DFT results

ZrYN2 in P6_3/mmc by r2SCAN+rVV10 → formation enthalpy -1.97 eV atom⁻¹
LiSi3As3 in Pbam by r2SCAN+rVV10 → G-modulus 23 GPa, elastic modulus 57 GPa
BiSrSb in Cmmm by r2SCAN+rVV10 → volume per atom 32.4 Å³ per atom
MoTa in Imma by r2SCAN meta-GGA → D_calc 13.80 g cm⁻³, formation energy ΔEcp relative to the most competing phases 6 meV atom⁻¹, cohesive energy (E_coh) 6.99 eV atom⁻¹, Fermi-level density of states 0.59 per eV per atom